Within PET-MAD-S 1.6+D3(BJ) (machine-learned potential), BaMgNF (space group #129) is found to have a volume of 16.7 Å³ per atom.

Within LDA, Pt2CuLi (space group #225) is found to have a formation energy of -0.29 eV per atom.

Within HSE06, Ti3TaGe2 (space group #164) is found to have a formation energy of -0.55 eV per atom.

Within revTPSS, Sn3Ge4C (space group #156) (+2% uniaxial strain along [0001]) (remark: doubtful) is found to have a density of states within about 0.2 eV of the Fermi level of 0.153 states/eV per atom.

Within r2SCAN, SrAuGe3 (space group I4mm) is found to have a formation energy of -0.41 eV per atom.

GeCu2O4 (space group #15) was studied in PBEsol (remark: without LO-TO splitting), where its highest zone-center phonon frequency equals 728 cm⁻¹.

Pb3Sn2S4Se (space group #160) was studied in LAK (remark: doubtful), where its hole mass (harmonic mean over directions) equals 0.122 m_e.

Within LDA, NaLiAgBi (space group #216) (remark: without LO-TO splitting) is found to have a highest zone-center phonon frequency of 264 cm⁻¹.